DFT results

formula  symmetry  case  method  remark  result
Ga$_{6}$SSe$_{5}$  -  Te substitutional on Se (site 4 of 5) in a sheet, sublattice concentration 1/15  r²SCAN  doubtful  ionization energy 6.10 eV
ordered Hf$_{0.5}$Zr$_{3.5}$V$_{3}$Fe$_{3}$W$_{2}$  R3m  -  MACE-MPA-0 (machine-learned potential)  -  shear modulus (Hill average) 51.28 GPa; Young's modulus (Hill average) 138.3 GPa; highest zone-centre vibration of the computed cell 266.2 cm⁻¹; energy of mixing from Zr4V3Fe3W2 and Hf4V3Fe3W2 in the R-3m structure -2.909 meV/atom; Poisson's ratio (Hill average) 0.349; longitudinal speed of sound in a polycrystal 4.879 km/s